DFT results

Formula & Space group & Theory & Hole effective mass (harmonic mean over directions) [m0] \\
\hline
RbPbI2Br & P4/mmm & SCAN & 0.145 \\